AM05 run on Mg2HgZn2Se5 [R3m] finished: volume = 25 Å³ per atom
DFT (r2SCAN) run on Cu2InGaO4 [C2/m] finished: volume = 12 Å³ per atom
PET-OMAD-S (machine-learned potential) run on TaMoCuPt [Pmmm] finished: volume = 15 Å³ per atom
DFT (r2SCAN) run on InO [I4/mmm], at 8 GPa finished: volume = 17 Å³ per atom